At the PBEsol level, Ba2MgCdZn2Se6 (space group C2/m) (+1.6% biaxial strain in the (010) plane, other dimensions held) shows a lowest optical phonon frequency at Γ (imaginary shown as negative) of 35.75 cm⁻¹, a ⟨ε∞⟩ of 6.941 and a mean long-wavelength refractive index of 2.635. At the MACE-MPA-0 (machine-learned potential) level, ordered Mg0.5Zn0.5O (space group R-3m, #166) (uniaxially strained by -0.8% along [0001]) shows a strain energy per atom of 0.517 meV per atom and a stress along the uniaxial loading direction (positive for tension) of -2.080 GPa. According to PBEsol, CoB (space group Pnma) (+3% shear strain between [001] and [010]) (remark: without LO-TO splitting) has an ω_max(Γ) of 730 cm⁻¹. According to HSE06, Sr2PbSiCl2 (space group C2/c, #15) has a volume per atom of 31.7 Å³/atom. At the rev-vdW-DF2 level, Mo4Al3Pt (space group Fmm2) (remark: doubtful: it includes the strain energy of another functional's geometry) shows a heat of formation of -0.21 eV atom⁻¹. At the PBEsol level, ScIrSi3 (space group I4mm, #107) (lattice fixed to that of YIrSi3) shows a ⟨dNN⟩ of 2.465 Å and a mean distance d_avg of the 17 nearest atoms from the Sc site of 3.198 Å. At the PBEsol level, MgScCu2 (space group Fm-3m) (+1% biaxial strain in the (111) plane) shows a calculated band gap of 0.00 eV. At the TASK level, ordered Na1.5Li0.5Te (space group P-4m2, #115) shows a directional harmonic mean hole mass ⟨1/mh*⟩⁻¹ of 0.920 mₑ. According to PBEsol, La2Ag2O5 (space group C2/m, #12) (at 8 GPa) has a volume per atom of 13.8 Å³/atom. At the PBEsol level, Ba2ScAuO6 (space group Fm-3m) shows a directional harmonic mean hole mass ⟨1/mh*⟩⁻¹ of 2.726 mₑ, a G_VRH of 87.56 GPa, an E_VRH of 220.3 GPa, an elastic modulus C11 of 278.8 GPa and an elastic modulus C12 of 88.02 GPa. According to r²SCAN+rVV10, NiO2F2 (space group P-1, #2) (uniaxially strained by +2.4% along [010]) (remark: doubtful) has a unit-cell edge length a of 4.702 Å. According to BEEF-vdW, HfNbGe2 (space group R-3m, #166) has a N(E) within ~0.2 eV of EF of 0.585 states/eV per atom and a mean Fermi speed of 3.902 10⁵ m/s.